Calculated properties

Sr2Cu6P3 in P-62m by r²SCAN → reflectance (450 nm) 44 %, reflectance (550 nm) 37 %, reflectance (633 nm) 43 %, reflectance (650 nm) 42 %